Simulation summary

formula & symmetry & system & theory & result \\
\hline
RuPdZnPb & P4mm & - & DFT-PBEsol & lattice constant a 3.226 Å; lattice constant c 6.168 Å \\
Al$_{3}$SbP$_{2}$ & Cc & - & DFT-r2SCAN & lattice constant a 6.974 Å; lattice constant b 12.10 Å; lattice constant c 6.960 Å \\
TaSi$_{4}$C$_{5}$ & P3m1 & - & DFT-PBEsol & lattice constant a 3.135 Å; lattice constant c 13.04 Å \\
GaSe & - & 2D slab & DFT-PBE & lattice constant a 3.819 Å; mean distance to the nearest neighbour 2.489 Å; height between the outermost atoms 4.838 Å; mean distance from Ga to its 4 nearest neighbours 2.495 Å \\